- P63/mmc V2AlC(0001) on R-3m CaUO4(01-12): r2SCAN+rVV10 (remark: this method failed a lab check: work of separation) interface separation energy 2.96 J/m^2
- P42/mnm SnO2(100) on Pnma LaScO3(001), fit 2: r2SCAN+rVV10 interface separation energy 2.81 J/m^2, minimum distance across the interface d_min 2.02 angstrom, interface dipole 2.11 eV
- Fm-3m K2SiF6(111) on 4H SiC(11-20): r2SCAN+rVV10 interface separation energy 0.453 J/m^2, minimum distance across the interface d_min 1.67 angstrom, interface dipole -3.09 eV
- AgCd2GaS4(100) on top of CaAgAs(10-10): r2SCAN+rVV10 with HSE06 band edges valence band discontinuity ΔEv (positive if higher in AgCd2GaS4) -1.53 eV
- GaAs(111)B on a Bi2Se3(0001) substrate: r2SCAN+rVV10 interface separation energy 0.221 J/m^2, minimum distance across the interface d_min 2.55 angstrom, interface dipole 0.336 eV
- Mg(10-10) on a MnTe(10-10) substrate, fit 3: r2SCAN+rVV10 minimum distance across the interface d_min 2.81 angstrom, interface dipole -0.744 eV
- δ-NbN(100) on an InSb(110) substrate: r2SCAN+rVV10 minimum distance across the interface d_min 2.90 angstrom, interface dipole -1.76 eV
- hexagonal C(0001) on top of ZnSiAs2(110): r2SCAN+rVV10 with HSE06 band edges (remark: this method failed a lab check: a barrier's change between two metals on one substrate) barrier height ΦBn 1.01 eV, barrier height ΦBp 0.685 eV
- W(110)/LiTaO3(11−20) interface: r2SCAN+rVV10 equilibrium interface separation deq 1.43 angstrom
- Fm-3m HgF2(100) on F-43m BN(100): r2SCAN+rVV10 interface separation energy 3.80 J/m^2, minimum distance across the interface d_min 1.47 angstrom, interface dipole -0.357 eV
- TiTe2(0001) on top of RbNdS2(10-14): r2SCAN+rVV10 with HSE06 band edges (remark: this method failed a lab check: a barrier's change between two metals on one substrate; 4f levels left out) barrier height ΦBn 2.31 eV, barrier height ΦBp 0.765 eV
- ScNiBi(110) on a Ga2AsP(112) [zincblende (110)] substrate: r2SCAN+rVV10 interface separation energy 1.36 J/m^2, minimum distance across the interface d_min 2.33 angstrom, interface dipole -0.707 eV